Calculated properties

compound & space group & case & functional & largest screened d-shell local moment in the paramagnetic phase [μ_B] & largest instantaneous d-shell magnetic moment [μ_B] \\
\hline
MnCo2Sn & Fm-3m & +1.12% shear strain between [110] and [001] & PBEsol+DMFT & 3.564 & 3.712 \\